Relaxed structures from a DFT study of a CuInP2S6-type monolayer of AgGaP2Se6

They can include metastable forms, forms that only their symmetry keeps from distorting, and reference structures, such as a clean host or a free molecule. Many lattices were held, and may come from another functional.

A free-standing sheet (1 Ag, 1 Ga, 2 P and 6 Se atoms), relaxed in r2SCAN+rVV10:
10
Lattice="5.5175 -3.1855 0 5.5175 3.1855 0 0 0 18" pbc="T T F"
Se 5.692 -1.074 7.292
Se 9.119 -0.903 7.291
Se 7.256 1.979 7.29
P 0 0 7.886
Ag 3.679 0 9.007
Ga 7.357 0 9.002
P 0 0 10.121
Se 7.257 -1.978 10.716
Se 9.119 0.902 10.716
Se 5.695 1.075 10.716

A free-standing sheet (1 Ag, 1 Ga, 2 P and 6 Se atoms), relaxed in r2SCAN+rVV10 with the lattice free:
10
Lattice="5.5175 -3.1855 0 5.5175 3.1855 0 0 0 18" pbc="T T F"
Se 5.694 -1.075 7.287
Se 9.119 -0.902 7.287
Se 7.257 1.978 7.287
P 0 0 7.882
Ag 3.678 0 9
Ga 7.357 0 9
P 0 0 10.118
Se 7.257 -1.978 10.713
Se 9.119 0.902 10.713
Se 5.694 1.075 10.713

A free-standing sheet (1 Ag, 1 Ga, 2 P and 6 Se atoms), relaxed in r2SCAN:
10
Lattice="5.5444 -3.2011 0 5.5444 3.2011 0 0 0 18" pbc="T T F"
Se 5.725 -1.089 7.292
Se 9.169 -0.898 7.292
Se 7.282 1.989 7.291
P 0 0 7.885
Ag 3.696 0 9.006
Ga 7.393 0 9.002
P 0 0 10.122
Se 7.282 -1.988 10.715
Se 9.17 0.897 10.715
Se 5.727 1.089 10.715

A free-standing sheet (1 Ag, 1 Ga, 2 P and 6 Se atoms), relaxed in r2SCAN with the lattice free:
10
Lattice="5.5444 -3.2011 0 5.5444 3.2011 0 0 0 18" pbc="T T F"
Se 5.726 -1.09 7.288
Se 9.169 -0.898 7.288
Se 7.282 1.988 7.288
P 0 0 7.882
Ag 3.696 0 9
Ga 7.393 0 9
P 0 0 10.118
Se 7.282 -1.988 10.712
Se 9.169 0.898 10.712
Se 5.726 1.09 10.712

A free-standing sheet (1 Ag, 1 Ga, 2 P and 6 Se atoms), relaxed in PBEsol:
10
Lattice="5.4772 -3.1622 0 5.4772 3.1622 0 0 0 18" pbc="T T F"
Se 5.643 -1.035 7.297
Se 9.029 -0.918 7.295
Se 7.235 1.955 7.295
P 0 0 7.884
Ag 3.652 0 9.008
Ga 7.303 0 9.001
P 5.477 3.161 10.123
Se 7.235 -1.953 10.711
Se 9.028 0.916 10.711
Se 5.646 1.035 10.711

A free-standing sheet (1 Ag, 1 Ga, 2 P and 6 Se atoms), relaxed in PBEsol with the lattice free:
10
Lattice="5.4772 -3.1622 0 5.4772 3.1622 0 0 0 18" pbc="T T F"
Se 5.645 -1.036 7.292
Se 9.029 -0.918 7.292
Se 7.235 1.954 7.292
P 0 0 7.881
Ag 3.651 0 9
Ga 7.303 0 9
P 0 0 10.119
Se 7.235 -1.954 10.708
Se 9.029 0.918 10.708
Se 5.645 1.036 10.708

A free-standing sheet (1 Ag, 1 Ga, 2 P and 6 Se atoms), relaxed in LDA:
10
Lattice="5.4233 -3.1312 0 5.4233 3.1312 0 0 0 18" pbc="T T F"
Se 5.578 -1.009 7.311
Se 8.932 -0.925 7.309
Se 7.182 1.937 7.308
P 0 0 7.889
Ag 3.616 0 9.01
Ga 7.232 0 9.001
P 5.423 3.13 10.117
Se 7.181 -1.934 10.697
Se 8.93 0.922 10.697
Se 5.583 1.01 10.697

A free-standing sheet (1 Ag, 1 Ga, 2 P and 6 Se atoms), relaxed in LDA with the lattice free:
10
Lattice="5.4233 -3.1312 0 5.4233 3.1312 0 0 0 18" pbc="T T F"
Se 5.581 -1.01 7.306
Se 8.931 -0.924 7.306
Se 7.181 1.935 7.306
P 0 0 7.886
Ag 3.616 0 9
Ga 7.231 0 9
P 0 0 10.114
Se 7.181 -1.935 10.694
Se 8.931 0.924 10.694
Se 5.581 1.01 10.694
